At the r²SCAN level, BaFeO(BO3) (P-6) shows a formation enthalpy of -2.5 eV/atom.
According to HSEsol, KNa2Be3Sb3 (P-6m2) has a theoretical band gap Eg of 1.4 eV.
At the r2SCAN+rVV10 level, SnCl2F2 (I4/mmm) shows a magnetization M of 0.0 μB/atom.
At the r²SCAN level, CuCoF6 (P321) shows a calculated density of 4.65 g/cm³, a ΔE vs. competing phases of 35 meV/atom and a cohesive energy (E_coh) of 3.62 eV/atom.